Computed values

Task: estimate the PET-OMat-S (machine-learned potential) result for CoFe (space group C2/m).
Answer: energy of formation 0.0 eV/atom

Task: estimate the MACE-MPA-0 (machine-learned potential) result for PbSi3O8 (space group Cmmm).
Answer: energy of formation -2.2 eV/atom

Task: estimate the PET-OMat-S+D3(BJ) (machine-learned potential) result for YAgSe2 (space group P212121).
Answer: energy of formation -1.2 eV/atom

Task: estimate the LDA result for a 2D form of V2S2SeTe.
Answer: energy of formation -0.8 eV/atom

Task: estimate the PBEsol result for HfZr5C3N3 (space group Cm).
Answer: energy of formation -1.5 eV/atom

Q: What does PET-MAD-S 1.6+D3(BJ) (machine-learned potential) give for ordered Ta0.5Nb0.5Sb (space group Imm2)?
A: The energy of formation is -0.1 eV/atom.

Task: estimate the r2SCAN result for Nb3Mo3Al2 (space group Pmm2).
Answer: energy of formation -0.3 eV/atom

Task: estimate the PET-OMAD-S (machine-learned potential) result for SbScS2Te (space group Imm2).
Answer: energy of formation -0.7 eV/atom